MoOCl4_ads + H_ads → MoOCl3_ads + HCl_ads on mixed Mo/Si-terminated tetragonal MoSi2(110) was studied in harmonic transition-state theory on optB88-vdW//rev-vdW-DF2 (remark: the same calculation in rev-vdW-DF2 missed its lab check on barriers), where its log10 k_fwd (s⁻¹ per site, unit coverages) at 200 °C equals -0.7, its log10 k_fwd (s⁻¹ per site, unit coverages) at 300 °C equals 1.7, its log10 k_fwd (s⁻¹ per site, unit coverages) at 400 °C equals 3.5 and its log₁₀(k_−1/s⁻¹), reverse step, per site with θ = 1 for each reacting adsorbate, T = 300 °C equals 5.8.

A cadmium atom occupying a silicon lattice site in zincblende SiGe (an ordered alloy, charge 0, spin 1, about C3v symmetry, nucleus: Si with 4 Ge at 2.40 Å, 5.96 Å from the atom with the most spin, mean of 6 alike) was studied in PBEsol on HSE06 geometries (remark: the ground state is unsure; probably depends on the cell's size), where its Voronoi atomic spin population ρ equals 0.017 electrons.